DFT results

Compound	Space group	Functional	Remark	Mixing enthalpy with respect to Cmmm KAg$_{3}$Cl$_{6}$ and Cmmm KAg$_{3}$F$_{6}$ [meV atom⁻¹]
orthorhombic KAg$_{3}$Cl$_{5}$F	Amm2	DFT-r2SCAN	doubtful: the cell and its end members may not have kept one structure	18.22